According to r2SCAN on PBEsol geometries, a random distribution of Mn on the Cu sublattice of Cu (copper) (Fm-3m, #225) (2.9 per 100 lattice sites, begun with parallel moments) (remark: from only two cells; this functional tends to overestimate metals' moments) has a mean absolute local magnetic moment of 0.12 Bohr magnetons and a largest absolute magnetic moment on any atom of 3.89 Bohr magnetons. According to rev-vdW-DF2, the reaction Ti(N(CH3)2)3(Cp)* → Ti(N(CH3)2)3* + (Cp)* on Si/Ti-terminated C54-TiSi2(131) (axes a < b < c) (remark: this method missed its lab check) has a TS energy vs. gas-phase reactant of -1.94 eV. At the rev-vdW-DF2//r2SCAN+rVV10 level, the reaction Y-O-H* + ZnEt2 → Y-O-ZnEt* + C2H6 (next cycle's ligand exchange; following O-H* + YCp3 → O-Y(C5H5)2* + CpH and then O-Y(C5H5)2* + H2O → O-Y(C5H5)(OH)* + CpH and then O-Y(C5H5)(OH)* + H2O → O-Y(OH)2* + CpH; the grafted Y is bonded to three O and one OH of the surface) on α-cristobalite SiO₂(101) surface with 4.9 single silanol groups/nm² (1.63 nm² cell) (remark: r2SCAN+rVV10 missed its lab check on barriers; a surface group had already gained or lost an atom, unlike in the equation; the reference surface relaxed to a lower form; the starting fragment isn't quite the equation's) shows a reaction barrier with respect to the adsorbed initial state of 1.22 eV, a TS energy relative to isolated reactants of 0.41 eV, a ΔE‡_rev (adsorbed products → TS) of 1.73 eV and a largest energy rise from any state to any later state along the reaction coordinate, including product desorption of 1.22 eV. At the PBEsol on HSE06 geometries level, a defect pair of carbon replacing oxygen and lanthanum replacing zirconium in ordered Hf₀.₅Zr₀.₅O₂ (Pc, #7) (polar orthorhombic phase, Hf and Zr in alternate (001) planes, charge 0, spin 1/2, on the O site with 1 Hf and 2 Zr at a mean 2.11 Å, about C1 symmetry, nucleus: Zr with 7 O at 2.00 to 2.45 Å and 1 C at 2.18 Å, 2.18 Å from the atom with the most spin) shows a quadrupolar coupling constant of ⁹¹Zr of 74.1 MHz and a Voronoi spin population of the atom of 0.015 electrons. At the RPBE level, Mn substituting for Mo at the (103)[010] symmetric tilt grain boundary in C11b MoSi2 (one solute atom per 0.99 nm²) (remark: not checked against measurements) shows a ΔW_sep per solute atom (Rice-Wang), solute at the most stable site of either fracture surface, negative for embrittlement of -0.78 eV. At the r2SCAN+rVV10 with HSE06 band edges level, cobalt replacing aluminum in ordered AlSb₀.₇₅As₀.₂₅ (P-43m, #215) (an ordered alloy) (remark: this method missed its lab check) shows a highest stable defect charge state of 0.00 e and a lower limit of the stable charge states of -1 e. According to r2SCAN, PtAl₂ (platinum dialuminide) (Fm-3m, #225) (fluorite-type structure, in shear on (110) along [1-10], other stresses relaxed) (remark: this method missed its lab check; in r2SCAN an instability sets in before the peak; the crystal gives way abruptly) has an ideal shear strength (ISS) taken as the first peak in true stress of 19.8 GPa. According to harmonic transition-state theory on rev-vdW-DF2, Mo(C₆H₆)₂* dissociation into Mo(C₆H₆)* and C₆H₆* on O-precovered Mo(110) (11.4 O/nm²) (1.75 nm² cell) (remark: this method missed its lab check on clean surfaces' barriers; the layer rearranges into a higher form than its reference, and a lower one may exist; the layer has a lower arrangement that the search missed; the path may rise further; only an estimate, as no saddle converged) has a common logarithm of the rate constant of the back reaction in s⁻¹ per site, at 300 °C and unit coverages of -0.9. According to r2SCAN+rVV10, a Cl atom (bonded to Ge, and to Ni of the surface; one of 2 alike) of intact adsorbed GeCl4 on bare NiSi(010), in the setting Pnma, whose b is the shortest axis (coverage 0.89 per nm²) (remark: the thin slab distorts; the surface is metastable, as it has a lower form; partly dissociated, with a bond stretched by over 18%; at best metastable, as a reacted form is lower) has a d(Cl–Ge) of 2.55 Å, a Cl(adsorbate)-Ni(surface) bond distance of 2.30 Å and a height along the surface normal, measured from the adsorbate-free slab's topmost heavy atom of 2.1 Å. At the r2SCAN level, regular Ga–O bond, near-interface, Al₂O₃ on In₀.₅Ga₀.₅As(110) (0.0 Å into the amorphous Al2O3 from interface 1, the upper (110) face of In0.5Ga0.5As against Al2O3, total charge 0, reaction: Ga-O + H2 → Ga-H + H-O) (remark: one path at one site in one model; not checked against measurements) shows an energy of the reaction-path starting point relative to the neutral site and H₂ at infinite separation of 0.30 eV, a ΔETS vs. neutral site + H₂(g) of 0.91 eV and an energy of the final state with respect to the neutral site plus free H₂ of 0.64 eV. At the r2SCAN+rVV10 level, the band of the C-N stretch of N bonded to C and Mo (mixed with the Mo-N stretch of N bonded to C and Mo; the higher in wavenumber of 2 such; one mode per cell) at the reacting site after the step N-H* + Mo(NtBu)2(NMe2)2 → N-Mo(NtBu)2(NMe2)* + HNMe2 on β-Si3N4(0001) with 6.0 NH2 and 6.0 NH per nm² (1.5 nm² cell) (remark: such values missed their lab check in r2SCAN+rVV10; the product may have lower forms) shows a harmonic vibrational wavenumber ν̃ of 1276 cm-1 and a harmonic wavenumber ν̃ of the deuterated analogue (D instead of H) of 1274 cm-1. At the r2SCAN level, C_O with added H near the a-Al₂O₃/a-InGaZnO₄ interface (1.2 Å into the amorphous InGaZnO4 from interface 1) (remark: one site in one model; a nearby site is lower; a lower state of another sort isn't counted; includes a wider rearrangement of the stack; an unsure charge correction; the passivant doesn't stay bonded at the defect; its depth differs with its charge; not checked against measurements) shows an Eb(H) at constant q = +5 (vs. free H atom, Eb > 0 means bound) of 5.19 eV. According to r2SCAN with HSE06 band edges, tungsten replacing indium in ordered In₀.₅Al₀.₅P (P-4m2, #115) (remark: spin-orbit coupling matters here, and is left out; less sure for a partly filled d or f shell) has a (+1/0) thermodynamic transition level above the valence band edge of 1.41 eV, a (+1/0) thermodynamic transition level below the conduction band edge of 0.86 eV, a (0/-1) thermodynamic transition level above the valence band edge of 1.88 eV and a (0/-1) thermodynamic transition level below the conduction band edge of 0.39 eV. At the rev-vdW-DF2 level, C2 on Al/Ir-terminated IrAl(110) with 15.6 preadsorbed Al atoms/nm² (1.02 nm² cell) (remark: the surface itself rearranges) shows a Δφ on adsorption of -0.07 eV and a maximum harmonic vibrational wavenumber of the adsorbate of 1573 cm-1. At the r2SCAN on r2SCAN+rVV10 geometries level, a surface Rh atom (bonded to 9 Rh, and to Cl of the adsorbate; 0.1 Å above the adsorbate-free surface's top heavy atom; one of 7 alike) beside the adsorbed product of the step WCl4* → WCl3* + Cl* (earlier: WCl5 dissociates at its bond to Cl) on pristine rhodium (111) substrate (coverage 1.01 per nm²) (remark: the product may have lower forms) shows a ground-state partial charge on Rh from Bader analysis of 0.06 e, a final-state partial charge on Rh from Bader analysis, including the charge of the core hole of -0.07 e and a range (max − min) of Rh 3d5/2 shifts over like atoms in the initial-state approximation of 0.11 eV. According to HSE06, substitutional nitrogen (N_O) near the interface in an amorphous HfO₂-on-InGaZn₄O₇ stack, both layers amorphous (0.8 Å into the amorphous InGaZn4O7 from interface 2, at a site bonded to 1 Hf + 1 In + 2 Zn) (remark: one site in one model; a metastable level; the glass itself may hold the carrier; includes a wider rearrangement of the stack; this method missed its lab check; includes rebonding) has an unrelaxed trap level (0 → +1, initial-state geometry) above the valence band top of amorphous InGaZn₄O₇ of 0.19 eV, an energy gained by relaxing the defect in charge state +1 from the geometry of charge state 0 of 2.20 eV and a mass-weighted displacement ΔQ between charge states +1 and 0 of 15.7 amu^½ Å. According to PBEsol on rescaled r2SCAN geometries, a free-standing (10-10) slab, 1.62 nm thick, of NbSi₂ (niobium disilicide) (P6₂22, #180) (23 atomic layers, both faces Si-terminated and cut 0.66 Å above the next Si layer, 300 K, current along [1-210]) (remark: not checked against measurements) has a ballistic conductance per unit width of 4.82 G₀/nm, a ballistic Landauer conductance per cross-sectional area G/A of 0.232 ×10¹⁵ S/m², a ballistic conductance per unit area normalised by its bulk value of 0.644 and a conductivity relative to bulk at the same constant relaxation time of 0.370. At the DD-r2SCAN level, a defect pair of silicon replacing gallium and the gallium vacancy in InGaZnO₄ (IGZO) (P2/m, #10) (with its cations ordered, net spin 1 μB at charge +1 and 0 μB at charge 0) (remark: one charge is never the lowest (negative U); such values missed their lab check) shows a vertical luminescence energy for conduction-band electron capture, initial defect charge +1 of 0.26 eV, an E_abs for electron photoemission to the conduction band from q = 0 (vertical) of 3.39 eV, a vertical luminescence energy for valence-band hole capture, initial defect charge 0 of 0.69 eV and a vertical photoionisation energy for hole release from charge state +1 of 3.82 eV. At the r2SCAN on HSE06 geometries level, C on Al's site next to Ge on Al's site in α-Al2O3 (R-3c) (charge +1, spin 1/2, about C3 symmetry, nucleus: Al with 6 O at 1.79 to 2.16 Å, 3.14 Å from the atom with the most spin, mean of 3 alike) shows an e²qQ/h of ²⁷Al of 6.55 MHz and a Voronoi spin population of the atom of 0.007 electrons. At the r2SCAN level, an O atom (bonded to 2 In and 1 Zn; to 2 In and 2 Zn without the defect; 2.91 Å from the defect) at an O vacancy holding two H (charge +2; as one H on metal and a hydroxyl; the missing O was bonded to 4 Zn; nearest metals Zn at 1.7 Å, Zn at 2.0 Å, Zn at 2.2 Å, Zn at 2.6 Å and In at 3.1 Å) in indium zinc oxide (amorphous, 1 In per 5 Zn) (remark: such values missed their lab check; a learned potential made the glass; includes a lasting rearrangement of the glass) shows a ¹⁷O C_Q of 2.67 MHz and an asymmetry parameter η of the electric field gradient tensor of 0.58. At the RPBE + defect scattering theory level, a defect pair of interstitial nitrogen and the calcium vacancy in Al₂Ca (Fd-3m, #227) (remark: not checked against measurements; a host atom left its site as it relaxed) shows a residual resistivity per atomic percent in the dilute limit of 19.4 μΩ cm per at.%. At the PBEsol level, one Mn adatom at the A step of Ti(0001), the step with a square microfacet (remark: the same calculation in r2SCAN+rVV10 missed its lab check on metal adatoms; the adatom is metastable, as it's lower once it enters or rearranges the surface; the program warned about an electronic state; functionals disagree on its spin) shows an energy change on adsorbing a free atom at the step's foot (negative if bound) of -4.412 eV. According to HSE06, C on O's site with added H near the interface of amorphous Al2O3 on β-Ga2O3(-201) (3.4 Å into the β-Ga2O3 from interface 1) (remark: one site in one model; a metastable level; this method missed its lab check) has a thermodynamic transition level ε(+2/+1) relative to the β-Ga₂O₃ VBM of 2.02 eV, a thermodynamic transition level ε(+1/0) relative to the β-Ga₂O₃ VBM of 2.97 eV and a thermodynamic transition level ε(0/-1) relative to the β-Ga₂O₃ VBM of 2.56 eV. According to r2SCAN+rVV10, one W atom on free-standing monolayer 1H-MoS2 with Nb in place of one Mo (remark: this method missed its lab check; the path crosses beside the opening) has an energy change from an adatom on the pristine sheet to the transition state for crossing the sheet of 0.40 eV. According to r2SCAN, an In atom (bonded to 6 O at 2.08 to 2.27 Å) in non-crystalline In–Ga–Zn oxide with [In]:[Ga]:[Zn] = 4:1:1 (defect-free, quenched sample 6) (remark: such values missed their lab check, which had only other elements; a learned potential made the glass) has a ¹¹⁵In C_Q of -124 MHz and an asymmetry parameter η of the electric field gradient tensor of 0.57. At the HSE06 on r2SCAN geometries level, an O atom (bonded to 1 Ga and 3 Zn; to 1 Ga and 2 Zn without the defect; 2.82 Å from the defect) at an O vacancy holding one H (charge -1; as H on metal; the missing O was bonded to 3 Ga; nearest metals Ga at 1.5 Å, Ga at 1.7 Å, Ga at 2.1 Å, Zn at 3.6 Å and Ga at 3.6 Å) in gallium zinc oxide (amorphous, 2 Ga per 1 Zn) (remark: such values missed their lab check; a learned potential made the glass; metals trap two of the electrons) shows a ¹⁷O C_Q of -3.14 MHz. At the ωB97M-V//ωB97X-D3(BJ) level, the gas-phase dissociation Sc(NMe2)2(OH) → Sc(NMe2)2 + OH (remark: not checked against measurements) shows a bond dissociation energy (BDE) at 0 K of 5.60 eV. At the HSE06 on r2SCAN geometries level, a Zn atom (bonded to 4 O; 2.64 Å from the defect) at interstitial H (charge -1; as a hydroxyl; nearest metals Zn at 2.4 Å, Ga at 2.4 Å, Zn at 2.5 Å, Zn at 2.6 Å and Ga at 2.6 Å) in non-crystalline In–Ga–Zn oxide with [In]:[Ga]:[Zn] = 1:3:6 (remark: such values missed their lab check; a learned potential made the glass; metals trap two of the electrons, and in HSE06 such forms are almost never as stable as charge +1; includes a lasting rearrangement of the glass; the sign means little, as η is near 1) shows a QCC C_Q for Zn-67 of -24.0 MHz. At the PBEsol level, Ge-doped BaZrO₃ perovskite (1 Ge replacing Zr per 8 f.u.) (stress-free, space group C2/m, pseudocubic axes a ≤ b ≤ c, single domain at 0 K and fixed strain) (remark: the same calculation in r2SCAN+rVV10 missed its lab check; its symmetry isn't settled) shows a smallest principal component of the static permittivity tensor of 51.8, an intermediate principal static dielectric constant of 53.7 and a highest principal value of the static permittivity tensor of 58.1. At the LAK on r2SCAN geometries level, a Ga atom (bonded to 5 O; 3.55 Å from the defect) at an O vacancy holding one H (charge -1; as H on metal; the missing O was bonded to 2 In and 2 Ga; nearest metals In at 1.6 Å, In at 2.1 Å, Ga at 2.2 Å, Ga at 2.3 Å and Zn at 3.4 Å) in non-crystalline In–Ga–Zn oxide with [In]:[Ga]:[Zn] = 2:3:1 (remark: such values missed their lab check; a learned potential made the glass; metals trap two of the electrons, and in HSE06 such forms are almost never as stable as charge +1) shows a gallium-71 quadrupolar coupling C_Q of -19.5 MHz. According to binary-encounter-Bethe (BEB) theory on Hartree-Fock orbitals with an ωB97M-V threshold, gaseous FeCpMe(CO)2 (name: dicarbonyl(cyclopentadienyl)(methyl)iron) (remark: not checked against measurements) has a 8 eV total electron ionisation (EI) cross-section of 0.0387 Å², a 10 eV total electron ionisation (EI) cross-section of 0.394 Å², a 12 eV total electron ionisation (EI) cross-section of 1.34 Å², a 15 eV total electron ionisation (EI) cross-section of 2.82 Å², a 20 eV total electron ionisation (EI) cross-section of 6.35 Å² and a 30 eV total electron ionisation (EI) cross-section of 12.8 Å². At the r2SCAN ΔSCF on r2SCAN+rVV10 geometries level, an F atom (bonded to C; one of 6 alike) of intact adsorbed hexafluorobutadiene on clean Si(100)-p(2×2) surface with asymmetric dimers (coverage 0.85 per nm²) (remark: not checked against measurements) shows a core-level F 1s binding-energy shift relative to F bonded to C in gaseous C₄F₆, a mean over 6 such atoms of -3.28 eV, a ΔEIS(F 1s) relative to F bonded to C in gaseous C₄F₆, averaged over 6 such F atoms of -1.32 eV and a ΔEFS(F 1s) relative to the mean over 6 F atoms bonded to C in gaseous C₄F₆ of -1.96 eV.